Simulation summary

Within r²SCAN, FeGeOSe in Pca21 is found to have a 3d-projected electron count per Fe site in the occupied bands of 6.4, an occupied Fe 3d band centre relative to the VBM of -3.06 eV, a 4s-projected electron count per Ge site in the occupied bands of 1.6, an occupied Ge 4s band centre relative to the VBM of -6.38 eV, a 4p-projected electron count per Ge site in the occupied bands of 1.4 and an occupied Ge 4p band centre relative to the VBM of -4.09 eV.